* Ca<sub>2</sub>N<sub>2</sub>Zn in I4/mmm, (001) biaxial strain, ε = +0.8%: GLLB-SC m<sub>h</sub>* (harmonic average over directions) 0.957 m0
* 2H-silicon carbide: DFT (PBE) m<sub>h</sub>* (harmonic average over directions) 0.714 m0 [expt.: SiC (phase not stated): hole mass 1 m_e]